A carbon-for-nitrogen substitution next to a titanium-for-aluminum substitution in wurtzite aluminum nitride (charge +1, spin 1/2, about C3v symmetry, nucleus: Ti with 3 N at 1.92 Å and 1 C at 1.97 Å, part of the defect, 1.97 Å from the atom with the most spin) was studied in r²SCAN on HSE06 geometries (remark: transition-metal guests' couplings missed their lab check; much of the isotropic part may be the PAW potential's error; the orbital term is left out, and may be large; in a test radical the isotropic part was over 25% off the all-electron value), where its ⁴⁷Ti isotropic hyperfine coupling constant equals -115 MHz.
An O atom (bonded to 3 In; 3.23 Å from the defect) at interstitial H (charge -1; as H on metal; nearest metals In at 1.8 Å, In at 1.9 Å, In at 3.0 Å, In at 3.1 Å and In at 3.1 Å) in amorphous In-Ga-O with In:Ga = 3:1 was studied in LAK on r²SCAN geometries (remark: such values missed their lab check; a learned potential made the glass; usually not the lowest form at this charge), where its ¹⁷O QCC (C_Q) equals 4.88 MHz.
Within DD-RSH-CAM, a bismuth-for-gallium substitution in luzonite Ga0.75Al0.25As in P-43m (ordered phase of the alloy) (remark: spin-orbit coupling matters here, and is left out) is found to have a (+2/+1) thermodynamic transition level above the valence band edge of 0.46 eV, a (+2/+1) thermodynamic transition level below the conduction band edge of 1.43 eV, a (+1/0) thermodynamic transition level above the valence band edge of 0.92 eV and a (+1/0) thermodynamic transition level below the conduction band edge of 0.97 eV.
Within rev-vdW-DF2, cleavage of Si2H6* to 2 SiH3* on Si-terminated tetragonal MoSi2(112) at 6.5 nm⁻² Br precoverage (slab area 1.24 × 10⁻¹⁴ cm² per cell) (remark: the layer has a lower arrangement that the search missed; the surface itself rearranges; DFT didn't follow the whole path) is found to have a Si···Si distance in the TS, breaking bond of 2.61 angstrom, a magnitude of the TS imaginary frequency with the slab atoms held fixed of 105 1/cm, a net charge on the adsorbate at the saddle point (Bader partitioning) of 0.18 e and a zero-point energy contribution to the forward activation barrier of 0.02 eV.